{"formula": "CoO12TiV4", "sg": "No. 5", "xc": "r²SCAN+U and HSE06", "maximum effective transverse piezoelectric coefficient e_31,f [C/m²]": 0.81, "maximum energy harvesting figure of merit [GPa]": 2.8}
{"formula": "Ge2O7S", "sg": "No. 31", "xc": "r²SCAN+rVV10 and r²SCAN", "maximum effective transverse piezoelectric coefficient e_31,f [C/m²]": 0.38, "maximum energy harvesting figure of merit [GPa]": 2.6}
{"formula": "BaLa4Si3O13", "sg": "P63", "xc": "r²SCAN", "maximum effective transverse piezoelectric coefficient e_31,f [C/m²]": 0.54}
{"formula": "Ag2HgGeSe2S2", "sg": "C2", "xc": "r²SCAN+rVV10 and r²SCAN", "maximum effective transverse piezoelectric coefficient e_31,f [C/m²]": 0.73, "maximum energy harvesting figure of merit [GPa]": 4.0}